Calculated properties

## one Sb interstitial in phosphorus-doped silica glass with one P per eight Si, charge state +2, EF at midgap, averaged over the lowest-energy site of each cell
HSE06 on r2SCAN geometries results
remark: not checked against measurements; the glass is a bond-switching model
solution energy (against a free Sb atom): 1.06 eV

## paratellurite (tellurium(IV) oxide), lead replacing tellurium
r²SCAN results
remark: this charge state isn't settled
distance from the Pb atom to its nearest neighbour, O (charge +3): 2.25 Å
displacement of the Pb atom from the lattice site (charge +3): 1.06 Å
distance from the Pb atom to its nearest neighbour, O (charge 0): 2.09 Å
displacement of the Pb atom from the lattice site (charge 0): 0.02 Å
distance from the Pb atom to its nearest neighbour, O (charge -1): 2.19 Å
displacement of the Pb atom from the lattice site (charge -1): 0.21 Å